First-principles data

Crystal	Space group	Theory	Result
RbK3(O2)3	R-3c	r2SCAN	electric field gradient Vzz at Rb 4.43 ×10²¹ V/m²; asymmetry parameter of the electric field gradient at Rb 0.00; magnitude of CQ(Rb) 14.3 MHz; frequency of the uppermost Rb NQR line 7.15 MHz; electric field gradient Vzz at K -2.40 ×10²¹ V/m²; asymmetry parameter of the electric field gradient at K 0.52
CuInS2	R3m	r2SCAN	electric field gradient Vzz at Cu 7.30 ×10²¹ V/m²; asymmetry parameter of the electric field gradient at Cu 0.00; magnitude of CQ(Cu) 38.9 MHz; frequency of the uppermost Cu NQR line 19.4 MHz; electric field gradient Vzz at In -11.6 ×10²¹ V/m²; asymmetry parameter of the electric field gradient at In 0.00